[PBEsol] InBNP (R3m): energy of formation = -0.23 eV per atom
[PBEsol] sodium lanthanum titanate (P4/mmm): energy of formation = -3.15 eV per atom